{"compound": "amorphous InGaZnO4 of low density (5.53 g/cm³)", "system": "O atom (bonded to 3 In; 2.95 Å from the defect) at an O vacancy holding one H (charge -1; as H on metal; the missing O was bonded to 4 In; nearest metals In at 1.9 Å, In at 2.0 Å, In at 2.5 Å, In at 2.7 Å and Ga at 3.6 Å)", "method": "r2SCAN", "remark": "such values missed their lab check; a learned potential made the glass; metals trap two of the electrons, and in HSE06 such forms are almost never as stable as charge +1; includes a lasting rearrangement of the glass", "oxygen-17 quadrupolar coupling C_Q [MHz]": 3.58, "quadrupolar asymmetry parameter ηQ": 0.52}